According to diffusion Monte Carlo on cohesion (with LDA's fixed nodes), monoclinic Ba$_{2}$H$_{10}$Mg$_{3}$ (C2/m, monoclinic) has an atomisation energy per atom calculated with diffusion QMC of 2.61 eV atom⁻¹.

According to diffusion Monte Carlo on cohesion (with LDA's fixed nodes), α-SnS (Pnma) has an atomisation energy per atom calculated with diffusion QMC of 3.63 eV atom⁻¹. Experimentally, it has a cohesive energy of 682 kJ/mol (heats of formation).